First-principles data

With HSE06-D3(BJ)//r2SCAN+rVV10, we obtain for the reaction Ba* + 2 F* + HNMe2(g) → Ba vacancy + BaF(NMe2)(g) + HF(g) at a top Ba atom (originally bonded to 7 F) on (111) BaF2 (1.48 nm² cell) (remark: r2SCAN+rVV10 missed its lab check on which materials etch) an overall reaction energy per atom removed of 7.50 eV.
Calculations on the W_Hf-Al_Zr complex in ordered Hf0.5Zr0.5O2 (space group Pc, #7) (polar orthorhombic phase, Hf and Zr in alternate (001) planes, charge -1, spin 1, about C1 symmetry, nucleus: Al with 6 O at 1.89 to 2.08 Å, part of the defect, 3.19 Å from the atom with the most spin) with r2SCAN on HSE06 geometries yield a ²⁷Al quadrupolar coupling constant of 2.41 MHz and a site spin magnetisation (Voronoi-cell integration) of 0.005 electrons.
Calculations on the reaction of [Ir(H2O)6]³⁺ with C2H3N3 in water to yield [Ir(C2H3N3)(H2O)5]³⁺ and H2O (ligand, in any protonation state: 1,2,4-triazole) with ωB97M-V/SMD//B3LYP-D4 with 12 explicit outer waters plus a DLPNO-CCSD(T) correction found without them (remark: the same calculation in ωB97M-V/SMD missed its lab check; the method's mean absolute error on like measurements is 2.3 log units) yield a log₁₀ K_bind (25 °C) of 12.3.
Calculations on detachment of CH3N(CH2)CH2CH(CH3)O from the Ni adatom of Ni(CH3N(CH2)CH2CH(CH3)O)* on Ni(111), with CH3N(CH2)CH2CH(CH3)O remaining on the surface with harmonic transition-state theory on RPBE//rev-vdW-DF2 (remark: DFT didn't follow the whole path) yield a 200 °C forward rate constant, log10(k/s⁻¹) of 0.8, a 300 °C forward rate constant, log10(k/s⁻¹) of 2.8, a 400 °C forward rate constant, log10(k/s⁻¹) of 4.1 and a log10 of the reverse rate constant in s⁻¹ at 300 °C, per site at unit coverages of 8.4.
With r2SCAN molecular dynamics, we obtain for the recoil ejection of HCl from the surface of 4.9 nm⁻² single-silanol α-cristobalite SiO2(101) modified by 4.9 nm⁻² HCl (kick along the outward normal to the group HCl as a whole, which has no covalent bonds to the surface and whose H lies 0.34 Å below the highest atom, 1.63 nm² cell at 0 K, one trajectory after a recoil of 0.6858 eV) a potential energy change at 28.3 fs of 0.07 eV, a potential energy change at 56.8 fs of 0.17 eV, a potential energy change at 89.8 fs of 0.25 eV, a potential energy change at 128.8 fs of 0.32 eV, a potential energy change at 170.8 fs of 0.35 eV and a potential energy change at 220.3 fs of 0.38 eV.
With LAK on r2SCAN geometries, we obtain for BP:Ge (F-43m, [Ge] = 2.7×10²¹ cm⁻³, 6.25% of the B sublattice) (periodic array of neutral dopants, at the undoped r2SCAN lattice, no spin-orbit coupling) (remark: not checked against measurements) a dopant-induced VB edge shift (host-core reference) of -0.042 eV, a band-unfolding weight of the VBM state of 97 %, a Ge contribution to the valence band maximum of 4.2 %, a change in CBM energy due to doping, with the host atom cores as reference of -0.243 eV, a conduction-band-edge spectral weight after doping of 91 % and a Ge share of the CB edge of 8.5 %.
With r2SCAN+rVV10, we obtain for a bilayer of MoSSe (S-Mo-Se from the bottom) on MoSSe (Se-Mo-S from the bottom) with its upper layer shifted 1/6 of the cell's long diagonal from AbA AbA stacking (under a vertical pressure of 8 GPa, sites lettered from the bottom, anions in capitals, AbA BcB is at 1/3) (remark: not checked against measurements) a ΔH relative to AbA BcB of 194.88 meV per unit cell, an interlayer separation measured between the facing planes of atoms of 2.871 Å and an electrostatic potential offset between vacuum plateaus (top minus bottom) of -33.7 mV.
Calculations on N(CH3)2 adsorbed on Al/Cu-terminated η2-CuAl(001) (axes b < c < a) with rev-vdW-DF2 yield a Bader charge on the adsorbate (net) of -0.88 e, a ΔΦ upon adsorption (1 adsorbate per 1.23 nm²) of -0.39 eV and a top harmonic vibrational frequency of the adsorbed species of 2965 cm-1.